Calculated properties

1. CsKBr2 (R-3m), (11-20) surface, 9.9 Å film: PBE average nearest-neighbour interatomic distance 3.330 Å, film thickness (nucleus to nucleus) 7.609 Å, shortest nearest-neighbor distance 3.209 Å
2. B1 CdO, substitutional Cr on the Cd site (CrCd), 1 in 16: LDA near-Fermi-level density of states (DOS, window half-width ≈ 0.4 eV) 0.059 states/eV per atom, spin polarisation near the Fermi level 26.78 %, total magnetic moment per cell 3.054 μB, highest spin magnetic moment among all atomic sites 2.402 μB